DFT results

## Ba$_{3}$SrTi$_{4}$O$_{12}$ (space group I4mm, #107), p-type carriers
r2SCAN with spin–orbit coupling results
Seebeck coefficient at 300 K and a carrier concentration of 1e+18 cm⁻³: 638 μV K⁻¹
Seebeck coefficient at 300 K and a carrier concentration of 1e+19 cm⁻³: 440 μV K⁻¹
Seebeck coefficient at 300 K and a carrier concentration of 1e+20 cm⁻³: 247 μV K⁻¹
Seebeck coefficient at 300 K and a carrier concentration of 1e+21 cm⁻³: 77 μV K⁻¹